First-principles data

Mn3Co13Be2Si2 (manganese cobalt beryllium silicide) (P4/mmm); DFT-r2SCAN; mean atomic volume: 10.7 Å³ per atom
Ca4Mn4Si3C (P4mm); DFT-r2SCAN; mean atomic volume: 19.4 Å³ per atom